Calculated properties

r²SCAN+rVV10 predicts that Hf3TaSi8 (C222, No. 21) has a mean density of states in a window of roughly ±0.4 eV centred on EF of 0.225 states/eV per atom.
GGA-PBEsol predicts that Sn3V3P8 (P-6, No. 174) (at 1 GPa) has a mean density of states in a window of roughly ±0.4 eV centred on EF of 0.603 states/eV per atom, a spin polarisation in the vicinity of the Fermi level of 12.64 % and a largest local magnetic moment (spin contribution) of 0.387 μ_B.